Within PET-OMat-S (machine-learned potential), tetragonal FeCo2Ni (space group I-4m2) is found to have a formation energy per atom of 0.0 eV per atom.